DFT results

Within r2SCAN, HgSiF6 (R-3) (on the lattice of HgGeF6) is found to have a lowest q = 0 optical phonon frequency ν_opt (minus sign if imaginary) of 96.66 cm⁻¹.
Within r2SCAN, BiCsNa2 (Pmmn) is found to have a lowest q = 0 optical phonon frequency ν_opt (minus sign if imaginary) of 36.16 cm⁻¹.
AsB5N4 (I-4m2) was studied in GFN1-xTB (tight binding), where its lowest q = 0 optical phonon frequency ν_opt (minus sign if imaginary) equals 194.5 cm⁻¹.
HfIn2O6Zn (R3) was studied in r2SCAN+D3(BJ), where its lowest q = 0 optical phonon frequency ν_opt (minus sign if imaginary) equals 112.1 cm⁻¹, its orientationally averaged electronic relative permittivity ε_r,∞ equals 4.341, its static refractive index n(0) averaged over directions equals 2.083 and its optical anisotropy Δn (n_e − n_o) equals -0.075.
Within PBEsol, cubic barium silicide is found to have a lowest q = 0 optical phonon frequency ν_opt (minus sign if imaginary) of 54.84 cm⁻¹.
Within HSE06, ordered Zn0.5Cd0.25Hg0.25S0.75Se0.25 (Pm) (+1.2% biaxial strain parallel to (001)) is found to have a lowest q = 0 optical phonon frequency ν_opt (minus sign if imaginary) of 33.60 cm⁻¹.
Within PET-OMat-S (machine-learned potential), Hf2TiSb (P4/mmm) is found to have a lowest q = 0 optical phonon frequency ν_opt (minus sign if imaginary) of 100.9 cm⁻¹.
AlCl6Y (C2) was studied in r2SCAN+D3(BJ), where its lowest q = 0 optical phonon frequency ν_opt (minus sign if imaginary) equals 48.11 cm⁻¹.